Computed values

Within r²SCAN+rVV10, monoclinic Ba8GeN2 (space group C2/m, monoclinic) is found to have a Js of 0.007 T and a P(EF) of -50 %. orthorhombic La6Co2Zn (space group Immm, orthorhombic) was studied in r²SCAN, where its Js equals 0.019 T and its P(EF) equals -16 %. Within r²SCAN, hexagonal La6IrIn2 (space group P-62m, hexagonal) is found to have a Js of 0.033 T and a P(EF) of 23 %. Within r²SCAN+U, trigonal KMgCrF6 (space group P-31c, trigonal) is found to have a Js of 0.26 T. tetragonal Sr2LaZn (space group P4mm, tetragonal) was studied in r²SCAN, where its Js equals 0.073 T and its P(EF) equals -18 %. monoclinic Tl3Pu2VS6 (space group C2/m, monoclinic) was studied in r²SCAN, where its Js equals 0.46 T and its P(EF) equals 100 %. Within r²SCAN+rVV10, orthorhombic CsLiUTe3 (space group Cmcm, orthorhombic) is found to have a Js of 0.11 T. Within r²SCAN, Co2MnGe (space group P4/mmm) is found to have a Js of 1.26 T and a P(EF) of 100 %. When Co2MnGe (Fm-3m) is measured, the saturation magnetisation is 1.307 T (bulk). orthorhombic V2Ni3Ga (space group Cmmm, orthorhombic) was studied in r²SCAN, where its Js equals 0.69 T and its P(EF) equals 16 %. CoRh2Pt8 (space group C2/m) was studied in r²SCAN, where its Js equals 0.46 T and its P(EF) equals -2 %. rhombohedral Th3PuO8 (space group R-3m, rhombohedral) was studied in r²SCAN+U, where its Js equals 0.27 T. Within r²SCAN, hexagonal V4NiGaC2 (space group P-6m2, hexagonal) is found to have a Js of 0.032 T and a P(EF) of -7 %. rhombohedral SrPu(BO3)2 (space group R-3, rhombohedral) was studied in r²SCAN, where its Js equals 0.35 T. orthorhombic Np2S3 (space group Pnma, orthorhombic) was studied in r²SCAN, where its Js equals 0.81 T and its P(EF) equals 77 %. ZrV6Sn4 (space group R-3m) was studied in r²SCAN, where its Js equals 0.021 T and its P(EF) equals 17 %. Within r²SCAN, Y2Co15Al2 (space group R-3m) is found to have a Js of 1.12 T and a P(EF) of -46 %. SrRhTeO6 (space group P312) was studied in r²SCAN, where its Js equals 0.092 T. tetragonal Mn6RhPt (space group P4/mmm, tetragonal) was studied in r²SCAN, where its Js equals 0.73 T and its P(EF) equals -43 %. Within r²SCAN, orthorhombic Mn2Co3Zn (space group Cmmm, orthorhombic) is found to have a Js of 1.78 T and a P(EF) of -26 %. tetragonal Cr2RuPt9 (space group P4/mmm, tetragonal) was studied in r²SCAN, where its Js equals 0.18 T and its P(EF) equals 41 %. Within r²SCAN, orthorhombic Sc6Co5Cu (space group Immm, orthorhombic) is found to have a Js of 0.14 T and a P(EF) of 38 %. Within r²SCAN, rhombohedral Na3Mn3FeS8 (space group R-3m, rhombohedral) is found to have a Js of 0.25 T and a P(EF) of 67 %. Within r²SCAN+rVV10, monoclinic ordered VSe1.5S0.5 (space group Pm, monoclinic) is found to have a Js of 0.22 T and a P(EF) of 61 %. orthorhombic Pu2Ir5B4 (space group Fmmm, orthorhombic) was studied in r²SCAN, where its Js equals 0.80 T and its P(EF) equals 70 %. Ra2CrH6 (space group Fm-3m) was studied in r²SCAN, where its Js equals 0.25 T and its P(EF) equals -39 %. VOF (space group Ama2) was studied in r²SCAN+U, where its Js equals 0.71 T. cubic ZrCo4Ag (space group F-43m, cubic) was studied in r²SCAN, where its Js equals 0.85 T and its P(EF) equals -50 %. Within r²SCAN, trigonal CsPuMo2O8 (space group P-3m1, trigonal) is found to have a Js of 0.22 T. triclinic Ca2CrF8 (space group P-1, triclinic) was studied in r²SCAN+U, where its Js equals 0.16 T. Ag3MnCr2Se6 (space group C2/m) was studied in r²SCAN, where its Js equals 0.49 T and its P(EF) equals 97 %. tetragonal Ba2Mg4Zn3Al (space group P-4m2, tetragonal) was studied in r²SCAN, where its Js equals 0.024 T and its P(EF) equals 5 %. Within r²SCAN+rVV10, trigonal Ce2AmBi3 (space group P-3m1, trigonal) is found to have a Js of 0.46 T and a P(EF) of 88 %.